DFT (PBEsol) gives a single adatom of Cu at a step of type A (square microfacet) on Hf(0001) a d(Hf)_min at the bottom of the step of 2.62 Å and an absolute value of the Hirshfeld magnetic moment at the step's foot of 0.00 Bohr magnetons.